Computed values

HSE06 run on 4H-SiC, nearest-neighbor Mg_Si–Ti_Si pair, 4H polytype, charge -1, spin 1/2, on the quasi-cubic site of Si and the quasi-cubic site of Si, about C1 symmetry, nucleus: C with 4 Si at 1.88 to 1.90 Å, 2.86 Å from the atom with the most spin finished: A(¹³C) principal value (smallest in magnitude) = 8.36 MHz, middle principal component of the carbon-13 HFC tensor (ordered by magnitude) = 8.49 MHz, largest-magnitude principal component of the carbon-13 HFC tensor = 29.9 MHz, core-polarization contribution to the ¹³C isotropic hyperfine coupling constant = -7.73 MHz
r²SCAN+rVV10 run on SiO2(101) (α-cristobalite, 4.9 single silanols/nm²), reaction O-SiMe2(OMe)* + H2O → O-SiMe2(OH)* + MeOH (co-reactant's ligand exchange; following O-H* + SiMe2(OMe)2 → O-SiMe2(OMe)* + MeOH; the grafted Si is bonded to one O of the surface), periodic cell with a 1.63 nm² cross section finished: new Si-O bond length in the product = 1.65 Å, new H-O bond length in the product = 0.98 Å